Calculations on C on O's site next to Mg on Hf's site in HfO2 (space group Pca21) (charge +1, spin 1/2, on the O site with 3 Hf at a mean 2.10 Å, about C1 symmetry, nucleus: Mg with 6 O at 1.96 to 2.34 Å and 1 C at 2.22 Å, part of the defect, 2.22 Å from the atom with the most spin) with PBEsol on HSE06 geometries (remark: the electron may be partly the host's own) yield a spin-up minus spin-down electron count in the atom's Voronoi cell of 0.022 electrons. Calculations on the Pd_Si defect in 4H-SiC (4H polytype, charge 0, spin 1, on the hexagonal site of Si, about Cs symmetry, nucleus: Si with 4 C at 1.85 to 1.90 Å, 3.11 Å from the atom with the most spin, mean of 2 alike) with hybrid DFT (HSE06) (remark: the ground state is unsure) yield a spin-up minus spin-down electron count in the atom's Voronoi cell of 0.015 electrons, a Ns↑ − Ns↓ in the atom's PAW sphere of -0.002 electrons, a l = 1 component of the spin population in the atom's PAW sphere of -0.004 electrons and a d-projected spin magnetization within the atom's PAW sphere of 0.009 electrons.